## a-B0.54Si0.31Ti0.15O1.73
r²SCAN+rVV10 results
remark: a learned potential made the glass
mass density ρ_m: 2.28 g/cc

## amorphous Zn59In41 oxide
r²SCAN+rVV10 results
remark: a learned potential made the glass
mass density ρ_m: 6.16 g/cc